Calculated properties

an optimally tuned hybrid with spin-orbit coupling predicts that NaBiTe2 (R-3m) has a theoretical band gap of 0.8 eV.